Simulation summary

When SiC (F-43m) is measured, the smallest direct gap is 6.0 eV (3C, 298 K).
Q: What does PBEsol+D3(BJ) give for beta-SiC?
A: The calculated lowest direct band-gap energy E_dir is 4.622 eV.

Q: What does DFT-HSE06 give for LT-PtTiGe (under biaxial strain of +1.6% in the (001) plane)?
A: The calculated lowest direct band-gap energy E_dir is 2.507 eV, the strain energy Es is 6.006 meV per atom and the mean in-plane normal stress in the tension-positive convention is 3.308 GPa.

Experimentally, MgSiO3 (enstatite, Pbca) has a band gap of 8.8 eV (300 K, normal-incidence specular reflectance).
Task: estimate the DFT (LDA) result for MgSiO3 (space group R32).
Answer: calculated lowest direct band-gap energy E_dir 5.699 eV

Task: estimate the DFT (LDA) result for trigonal AlMgTlCl₆ (space group P312).
Answer: calculated lowest direct band-gap energy E_dir 4.045 eV